First-principles data

Task: estimate the r2SCAN+rVV10 result for the band of the O-H stretch of hydrogen-bonded OH bonded to Si (one mode per cell) at the reacting site before the step O-HfCl3* + N2H4 → O-HfCl2(NHNH2)* + HCl (earlier: HfCl4 binds at O-H and loses Cl as HCl) on low-cristobalite SiO2(101) (single-silanol coverage: 4.9 nm⁻²) (cell area 1.6 nm²) (remark: such values missed their lab check in r2SCAN+rVV10).
Answer: ω_harm 3634 1/cm and harmonic frequency ω of the deuterated analog (D for H) 2647 1/cm